First-principles data

crystal	symmetry	case	theory	unpaired electrons (charge +3)	unpaired electrons (charge +2)	unpaired electrons (charge +1)	unpaired electrons (charge 0)	unpaired electrons (charge -1)
In2Ti2O7	C2/m	N_O center, on the 4i (0.43, 0, 0.73) site	r²SCAN with HSE06 band edges	2	1	0.00	1	0.00